Simulation summary

BiSn3Te4 [R-3m] | r2SCAN+rVV10 | bandwidth of hyperbolic dispersion: 0.00 eV | average imaginary part of the interband relative permittivity (800–2500 nm): 46
Sr2Ag2NpS5 [C2/m] | r2SCAN | absolute value of the spin moment μ_S at the Np site (SOC included): 2.81 μB
LaIrPd [Imma] | r2SCAN | E_f: -0.76 eV/atom
Ba2Au4ZnGa3 [P-4m2] | r2SCAN | theoretical band-gap energy: 0.00 eV
MnTi5(PO4)6 [P1] | r2SCAN+U | average volume of manganese atoms by Bader partitioning: 10.0 Å3 | average volume of titanium atoms by Bader partitioning: 8.5 Å3 | average volume of phosphorus atoms by Bader partitioning: 2.8 Å3 | average volume of oxygen atoms by Bader partitioning: 15.4 Å3
MnZn2H5 [Imm2] | r2SCAN | splitting of the top two valence bands: 0.09 eV
ScZrTi [P-6m2] | r2SCAN | R(450 nm): 54 % | R(550 nm): 57 % | R(633 nm): 59 % | R(650 nm): 58 %
Cu2ScTe3 [P2_1/m] | r2SCAN+rVV10 | theoretical energy gap including spin-orbit interaction: 0.00 eV